Simulation summary

* am-InGaZnO4, O atom (bonded to 1 In, 1 Ga and 2 Zn; to 2 In and 2 Zn without the defect; 3.71 Å from the defect) at an O vacancy holding one H (charge -1; as H on metal; the missing O was bonded to 2 In, 1 Ga and 1 Zn; nearest metals In at 2.1 Å, Ga at 2.1 Å, Zn at 2.2 Å, In at 2.3 Å and Zn at 3.3 Å): LAK on r²SCAN geometries (remark: such values missed their lab check; a learned potential made the glass; it may ionize in a larger cell; metals trap two of the electrons, and in HSE06 such forms are almost never as stable as charge +1) nuclear quadrupole coupling constant C_Q of ¹⁷O -1.86 MHz